Computed values

We ran HSE03 on NaLiB<sub>2</sub>O<sub>4</sub> (No. 5) (remark: doubtful: it includes the strain energy of another functional's geometry) and found that its energy relative to the I-4 ordering with 100% unlike pairs is -2.217 meV per atom.
We ran PBE+D3(BJ) on L12 Ag<sub>3</sub>In (+0.8% isotropic strain within the (111) plane) (remark: doubtful) and found that its N(E) within ~0.2 eV of E<sub>F</sub> is 0.301 states/eV per atom and its strain energy is 0.287 meV per atom.
We ran PBE on BaCaTi<sub>2</sub>O<sub>6</sub> (No. 160) and found that its V/N is 12.7 Å^3/atom.
We ran r²SCAN on TiSiO4 (P21/c) and found that its V/N is 9.0 Å^3/atom.